* Mg₂SeTe (R3̄m), uniaxial strain ∥ [11̄00]: +0.5%: DD-RSH-CAM theoretical minimum vertical band gap 2.092 eV
* zincblende zinc telluride, sheared by +4.5% between the [110] and [001] axes: vdW-DF3-opt2 theoretical minimum vertical band gap 0.947 eV; vs experiment: unstrained ZnTe (F-43m): band gap 2.26 eV (bulk)
* Sc₂SrSe₄ (Fd3̄m), in the SrLu₂Se₄ lattice: B1WC theoretical minimum vertical band gap 2.706 eV
* BaPtSe6 (P-1): MS0 theoretical minimum vertical band gap 1.299 eV
* TaZrLaO₆ (P3̄1c), in the LaTiTaO₆ lattice: GW (G0W0 from r²SCAN) theoretical minimum vertical band gap 6.359 eV
* CsPbBr₃ (cesium lead tribromide) (R3̄c), biaxially strained by -3% in the (0001) plane: HSE06 theoretical minimum vertical band gap 2.427 eV, E_strain 6.588 meV per atom, average in-plane stress (tensile positive) -0.828 GPa
* CdZnSeTe (Pmm2), +2% biaxial strain in the (001) plane: LDA theoretical minimum vertical band gap 0.341 eV
* HgNa₂O₂ (I4/mmm), uniaxial strain ∥ [100]: -1.5%: B3LYP theoretical minimum vertical band gap 3.384 eV
* CaCu₂GeTe₄ (I4̄2m), biaxially strained by -0.8% in the (100) plane: HSE06 theoretical minimum vertical band gap 1.638 eV, E_strain 0.444 meV per atom, average in-plane stress (tensile positive) -0.287 GPa
* ZnN6 (P21/c), +2% biaxial strain in the (001) plane: HSE06+D3(BJ) theoretical minimum vertical band gap 5.285 eV
* InAlSi₂S₆ (Cm), uniaxial strain ∥ [100]: +1.2%: HISS theoretical minimum vertical band gap 2.871 eV
* Al₂GaAs₃ (Imm2), 2 GPa: B3PW91 theoretical minimum vertical band gap 2.778 eV